Task: estimate the HSE03 result for ScZr2Fe (Pnma).
Answer: D(E) averaged from about 0.4 eV below to about 0.4 eV above E<sub>F</sub> 0.868 states/eV per atom

Q: What does RS-DDH give for CsAgO (I4/mmm)?
A: The calculated band gap E<sub>g</sub> is 3.63 eV.

Q: What does r²SCAN+D3(BJ)-ATM give for S<sub>I</sub> (next to 1 Li and 2 Sc) in I<sub>4</sub>LiSc (C2/m, #12) (sublattice concentration 1/24)?
A: The ΔE<sub>sub</sub> is 1.34 eV.

Q: What does DFT-PBEsol give for W substituting for Ni in Ba3NiO4 (R-3c) (1 in 4) (remark: doubtful)?
A: The total magnetization of the cell is 4 Bohr magnetons.

Q: What does DFT-HSE06 give for AsRuSe (P2<sub>1</sub>/c, #14)?
A: The calculated largest spacing between adjacent energy levels near the Fermi level is 1.323 eV and the calculated energy separation between the highest filled and lowest empty states is 1.323 eV.

Q: What does DFT-PBEsol give for GeNiZr(11-20) (P6<sub>3</sub>mc, #186) (t<sub>film</sub> = 8.1 Å)?
A: The E<sub>surf</sub> is 2.31 J/m².

Q: What does DFT (LDA) give for a (001)-oriented film of Co<sub>3</sub>Ru<sub>2</sub> (roughly 13 Å in thickness, corresponding to a {110} face of the cubic parent)?
A: The work function φ is 4.89 eV.

Task: estimate the DFT-r2SCAN result for Au<sub>7</sub>Cu<sub>2</sub>(10-10) (P-62m, #189) (t<sub>film</sub> = 20.0 Å).
Answer: average nearest-neighbor distance 2.687 angstrom, geometric slab thickness excluding atomic radii 18.23 angstrom and separation of the closest pair of atoms 2.589 angstrom

Q: What does r²SCAN+rVV10 give for Hg<sub>In</sub> in InPd<sub>3</sub> (Pmmn, #59) (sublattice concentration 1/8)?
A: The D(E) averaged from about 0.4 eV below to about 0.4 eV above E<sub>F</sub> is 0.483 states/eV per atom.

Q: What does r²SCAN+SOC give for the (100) surface of PdCu5 (Cmmm) (7.3 Å film) (remark: doubtful)?
A: The D(E) averaged from about 0.2 eV below to about 0.2 eV above E<sub>F</sub> is 0.345 states/eV per atom.

Q: What does DFT-PBEsol give for BaCaMgMoO<sub>6</sub> (F-43m, #216) (remark: doubtful)?
A: The hole conductivity effective mass (directional harmonic mean) is 1.387 m_e.

Task: estimate the DFT-HSE06 result for neutral V<sub>S</sub> (site 1 of 5) in Mg<sub>2</sub>S<sub>5</sub>SeZn<sub>4</sub> (Cm, #8) (36-atom simulation cell).
Answer: mean outward NN displacement Δr around the defect -0.258 angstrom and maximum change in position of a host atom 0.559 angstrom